Calculated properties

Crystal & Space group & System & Method & Remark & Result \\
\hline
H on O's site in a stack of monoclinic HfO$_{2}$(010) between W(110) electrodes & - & 1.5 Å from the electrode's outer plane at interface 1, at a site bonded to 1 Hf + 2 W, 9.4×10¹³ per cm² & hybrid DFT (HSE06) & one site in one model; includes another atom's leaving its site; not checked against measurements & defect formation energy, E$_{F}$ set by the metal electrode, μ from the total energies of the H$_{2}$ and O$_{2}$ molecules 3.36 eV \\
a 4-layer stack of BN in Ab Bc Ca Bc stacking & - & sites lettered from the bottom, anions in capitals & r²SCAN+rVV10 & not checked against measurements & V_2 − V_1 (mean electrostatic potential at each layer's atoms, layers numbered from the bottom) 142.5 mV; charge transfer (CT) in electrons from lower layer 1 to upper layer 2 -3.25 ×10¹² cm⁻²; V_3 − V_2 (mean electrostatic potential at each layer's atoms, layers numbered from the bottom) 119.2 mV; charge transfer (CT) in electrons from lower layer 2 to upper layer 3 -3.20 ×10¹² cm⁻²; V_4 − V_3 (mean electrostatic potential at each layer's atoms, layers numbered from the bottom) -138.3 mV; charge transfer (CT) in electrons from lower layer 3 to upper layer 4 3.28 ×10¹² cm⁻² \\
the reaction Si(CH3)3(N(C(CH3)(NCH3))(CH3))* → Me-amd* + Si(CH3)3* on Cu(111) & - & Me-amd: N,N'-dimethylacetamidinate & r²SCAN+rVV10//rev-vdW-DF2 & the same calculation in rev-vdW-DF2 missed its lab check & activation energy from the adsorbed reactant 1.23 eV; transition-state energy relative to the gas-phase reactant -0.04 eV \\
interstitial boron just below the molybdenum (110) surface & - & 1.8 B atoms/nm², most stable site 2.15 to 4.3 Å deep & RPBE on rescaled rev-vdW-DF2 geometries & the same calculation in rev-vdW-DF2 missed its lab check on pure metals & reaction energy ΔE for BH$_{3}$(g) → absorbed B + 3/2 H$_{2}$(g) (ΔE < 0 exothermic) 0.59 eV; ΔE relative to on-surface B 1.32 eV \\
InGaZnO$_{4}$ with an amorphous structure & - & O atom (bonded to 1 In and 3 Zn; 2.64 Å from the defect) at an O vacancy holding two H (charge +2; as one H on metal and a hydroxyl; the missing O was bonded to 2 Ga and 1 Zn; nearest metals Ga at 2.0 Å, Zn at 2.1 Å, Ga at 2.5 Å, Ga at 3.1 Å and In at 3.4 Å) & HSE06 on r²SCAN geometries & such values missed their lab check; a learned potential made the glass & C_Q(¹⁷O) -3.01 MHz \\
sinoite (disilicon dinitride oxide) & - & F at the O position (F$_{\mathrm{O}}$), with the pure elements as reservoirs & r²SCAN with HSE06 band edges & not checked against measurements & defect formation energy at mid-gap 1.83 eV; thermodynamically stable charge state at E$_{F}$ = E$_{VBM}$ + E$_{g}$/2 1 e \\
methylated a-SiO$_{2}$ representing SiOCH, with surface densities of 2.8 nm⁻² for Si-CH$_{3}$ and 1.4 nm⁻² for OH & - & reaction RuCpEt(CO)2 → Ru(C5H5)Et(CO)* + CO (RuCpEt(CO)2 = dicarbonyl(cyclopentadienyl)(ethyl)ruthenium) at a full inhibitor layer of (dimethylamino)trimethylsilane (bound by SiMe3(NMe2) + H* → SiC3H9* + C2H7N; 0.7 per nm²), 1.45 nm² cell & r²SCAN+rVV10 & an unconfirmed saddle; one patch of a glass that a learned potential made; the slab may have a lower form & length of the reacting Ru–O bond in the transition-state structure 3.14 angstrom; length of the reacting Ru–C bond in the transition-state structure 2.99 angstrom \\
Ga$_{2}$O$_{3}$ with an amorphous structure & - & O atom (bonded to 3 Ga; 2.32 Å from the defect) at an O vacancy holding two H (charge 0; as two H on metals; the missing O was bonded to 3 Ga; nearest metals Ga at 1.7 Å, Ga at 1.9 Å, Ga at 2.1 Å, Ga at 2.9 Å and Ga at 3.2 Å) & DFT (r2SCAN) & not checked against measurements; a learned potential made the glass; with the core hole its sign may differ & O 1s XPS binding energy shift (initial-state approximation) referenced to the mean of all O sites in the defect-free film 0.40 eV; initial-state ΔBE(O 1s) vs. the same atom without the defect -0.17 eV \\
elementary step hfac* + NH$_{3}$* → H(hfac)* + NH$_{2}$* over Rh(111) & - & Hhfac: hexafluoroacetylacetone (enol), hfac: hexafluoroacetylacetonate & r²SCAN+rVV10//rev-vdW-DF2 & the same calculation in rev-vdW-DF2 missed its lab check; a lower minimum lies just before the saddle; the slab's lower magnetic state isn't used & E$_{TS}$ − E$_{IS}$, with the reactants adsorbed separately as the initial state 0.87 eV \\
surface reaction SiHCl$_{3}$_ads → SiHCl$_{2}$_ads + Cl_ads on single-crystal Ni(111) & - & - & harmonic transition-state theory on r²SCAN+rVV10//rev-vdW-DF2 & the same calculation in rev-vdW-DF2 missed its lab check on barriers; it probably has a faster way to split; the saddle is mainly another motion than the bond's breaking & log10 of the forward rate constant in s⁻¹ at 200 °C 9.5; log10 of the forward rate constant in s⁻¹ at 300 °C 10.0; log10 of the forward rate constant in s⁻¹ at 400 °C 10.4; log₁₀(k_−1/s⁻¹), reverse step, per site with θ = 1 for each reacting adsorbate, T = 300 °C -6.1; log10 of the reactive uptake coefficient per gas-surface collision at T = 300 °C -1.4 \\
Al2Y & Fd-3m & antisite disorder, long-range order parameter 0.01, where 1 is ordered and 0 random & LDA on PBEsol geometries & the lattice partly rebuilt itself on relaxing; a cell changed shape, which a film might not allow & N(E$_{F}$) 0.61 states/(eV atom); energy per atom relative to the perfect crystal 0.273 eV atom⁻¹ \\
water-solvated [Ta(C$_{3}$H$_{2}$O$_{4}$)(OH)$_{3}$(H$_{2}$O)] complex & - & distorted octahedral, singlet, ligand bound by 2 carboxyl O; ligand, in any protonation state: malonate & B3LYP-D4/C-PCM with no outer waters & - & highest harmonic frequency 3820 1/cm \\